Calculated properties

Crystal  Symmetry  Theory  Mean Bader basin volume (Ba) [Å³]  Mean Bader basin volume (Au) [Å³]  Mean Bader basin volume (Sn) [Å³]
SnAu3Ba2  Imm2  r²SCAN  28.3  31.6  31.5